Task: estimate the r2SCAN result for the fcc Cu Σ5(210)[001] symmetric tilt grain boundary with substitutional Ni (one Ni atom per 0.14 nm² of boundary, pulled along its normal at 0 K with the lateral lattice held, 30-site bicrystal 3.6 Å across at its narrowest with boundaries 12 Å apart) (remark: the boundary hardly binds this guest, so it's unlikely to reach this coverage).
Answer: mean lateral stress at the highest normal stress, tension positive 13.8 GPa and shear stress acting on the interface plane at the normal-stress maximum 0.0 GPa